## Ru(acac)3* ⟶ Ru(CH3C(O)CHC(CH2)O)(acac)2* + H* over Ru(0001) at a precoverage of 3.1 C2H5 nm⁻², 1.59 nm² cell, acac: acetylacetonate
rev-vdW-DF2 results
remark: this method missed its lab check on clean surfaces' barriers; any barrier to entering the layer is left out
transition-state energy relative to the gas-phase reactant: -2.13 eV